Hf3TiSe5Te3 (P3m1, #156) by r2SCAN -> mean density of states in a window of roughly ±0.4 eV centred on E_F 0.256 states/eV per atom
Nb6C3N (R3, #146), B_{C} center (site 1 of 3), 1/12 substitution by PBEsol -> mean density of states in a window of roughly ±0.4 eV centred on E_F 0.443 states/eV per atom
Ge3Si3C2 (Pmm2, #25) by WC -> mean density of states in a window of roughly ±0.4 eV centred on E_F 0.074 states/eV per atom
Pd16Al15Ga (Fm-3m) by r2SCAN -> mean density of states in a window of roughly ±0.4 eV centred on E_F 0.322 states/eV per atom
TaNb4Mo5 (P4/mmm) by BEEF-vdW -> mean density of states in a window of roughly ±0.4 eV centred on E_F 0.743 states/eV per atom
δ-WC, Cr_{W} center, 1/18 substitution by LDA -> mean density of states in a window of roughly ±0.4 eV centred on E_F 0.187 states/eV per atom
CaPt2In (P6_3/mmc, #194), Zr_{Ca} center, 1/8 substitution by r2SCAN+D3(BJ)-ATM -> mean density of states in a window of roughly ±0.4 eV centred on E_F 0.406 states/eV per atom
Pt4ZnIn2Ga (Fmm2, #42) by r2SCAN -> mean density of states in a window of roughly ±0.4 eV centred on E_F 0.372 states/eV per atom
Ti5TaIr2 (P-4m2), neutral Ti vacancy (site 1 of 2), 32-atom cell by PBEsol -> mean density of states in a window of roughly ±0.4 eV centred on E_F 1.166 states/eV per atom
CaMg3Zn8 (Cm, #8), Al_{Mg} center (next to 3 Ca, 1 Mg and 12 Zn), 1/9 substitution by PBEsol -> mean density of states in a window of roughly ±0.4 eV centred on E_F 0.306 states/eV per atom
Ca2RhPt3Ga4 (P-4m2, #115), neutral V_{Pt} center (4-fold site), calculated in a cell of 30 atoms by GAM -> mean density of states in a window of roughly ±0.4 eV centred on E_F 0.433 states/eV per atom
Zr2MnIr2NiAl2 (P-4m2), Ta substituting for Zr, 1 in 8 by HISS -> mean density of states in a window of roughly ±0.4 eV centred on E_F 0.235 states/eV per atom
Ta2Ti2Cu3 (P3m1, #156) by r2SCAN+SOC -> mean density of states in a window of roughly ±0.4 eV centred on E_F 0.995 states/eV per atom, ΔH_mix relative to Ta4Cu3 (P6/mmm) and Ti4Cu3 (P6/mmm) -3.221 meV atom⁻¹
MnNi5Se8 (I-4m2, #119), Fe_{Ni} center (6-fold site), 1/10 substitution by r2SCAN (remark: doubtful) -> mean density of states in a window of roughly ±0.4 eV centred on E_F 0.504 states/eV per atom, spin polarisation of the electronic states near the Fermi level -41.65 %, total spin moment per cell 6.317 μ_B, highest spin moment of any atom 3.867 μ_B
HfZr2VTe8 (P2/m, #10) by vdW-DF-C09 -> mean density of states in a window of roughly ±0.4 eV centred on E_F 0.463 states/eV per atom, spin polarisation of the electronic states near the Fermi level 44.73 %, highest spin moment of any atom 1.818 μ_B
TiMo3Si2C6 (P3m1, #156) by r2SCAN+SOC -> mean density of states in a window of roughly ±0.4 eV centred on E_F 0.413 states/eV per atom
PdAu3Cu3Sn5 (Cm, #8), neutral V_{Cu} center (next to 1 Au, 1 Cu, 1 Pd and 5 Sn), calculated in a cell of 36 atoms by LDA -> mean density of states in a window of roughly ±0.4 eV centred on E_F 0.393 states/eV per atom
Ti5O (C2/c), neutral O interstitial, 36-atom cell by r2SCAN -> mean density of states in a window of roughly ±0.4 eV centred on E_F 0.725 states/eV per atom
AuSnSb (P3m1, #156), neutral Sb_{i} center, calculated in a cell of 27 atoms by PBEsol -> mean density of states in a window of roughly ±0.4 eV centred on E_F 0.461 states/eV per atom
HfZr3Sb2As2 (P3m1), neutral Zr vacancy (site 2 of 3), 32-atom cell by r2SCAN+SOC -> mean density of states in a window of roughly ±0.4 eV centred on E_F 0.426 states/eV per atom
MgPd4Zn3 (P4/mmm, #123), Pb_{Mg} center, doped with 25% lead by r2SCAN -> mean density of states in a window of roughly ±0.4 eV centred on E_F 0.250 states/eV per atom
Hf2Mn3Fe (P6_3/mmc, #194) by r2SCAN+rVV10 -> mean density of states in a window of roughly ±0.4 eV centred on E_F 0.859 states/eV per atom, spin polarisation of the electronic states near the Fermi level -38.91 %, highest spin moment of any atom 3.189 μ_B
Nb3Au2 (I4/mmm), Sb substituting for Au, 1 in 10 by r2SCAN -> mean density of states in a window of roughly ±0.4 eV centred on E_F 0.573 states/eV per atom
Ba2CaBiO6 (R-3) by HSE06 -> mean density of states in a window of roughly ±0.4 eV centred on E_F 0.716 states/eV per atom
Ni5GeS2 (I4/mmm) by r2SCAN -> mean density of states in a window of roughly ±0.4 eV centred on E_F 0.575 states/eV per atom
HfScAs (Pmm2) by r2SCAN -> mean density of states in a window of roughly ±0.4 eV centred on E_F 0.662 states/eV per atom
Zr3N2 (R-3c, #167), Pb_{Zr} center, doped with 16.7% lead by WC -> mean density of states in a window of roughly ±0.4 eV centred on E_F 0.397 states/eV per atom
W8Cr (I4/mmm, #139) by HISS -> mean density of states in a window of roughly ±0.4 eV centred on E_F 0.322 states/eV per atom
Cu3Sn (P6_3/mmc, #194) by LDA -> mean density of states in a window of roughly ±0.4 eV centred on E_F 0.262 states/eV per atom
Pd5Sn (R32, #155) by r2SCAN+rVV10 -> mean density of states in a window of roughly ±0.4 eV centred on E_F 0.665 states/eV per atom
Ta2MoVS8 (Pmm2, #25), Cl_{S} center (next to 2 Ta and 1 V), doped with 6.25% chlorine by rVV10 -> mean density of states in a window of roughly ±0.4 eV centred on E_F 0.526 states/eV per atom, spin polarisation of the electronic states near the Fermi level -1.90 %, total spin moment per cell 0.631 μ_B, highest spin moment of any atom 0.382 μ_B
Ca2Au8Sn (P-1, #2) by HSE06 -> mean density of states in a window of roughly ±0.4 eV centred on E_F 0.277 states/eV per atom